Simulation summary

CuLaSi [P6$_{3}$/mmc]
functional: phonons alone in r2SCAN, at 300 K
r2SCAN electron mean free path at 300 K: 9.2 nm

AuSbTe [C2/c]
functional: Meep, on r2SCAN+rVV10 with the gap of HSE06
extinction ratio of the wire-grid polarizer at 248 nm: 21.8 dB
WGP transmittance T at λ = 248 nm: 48 %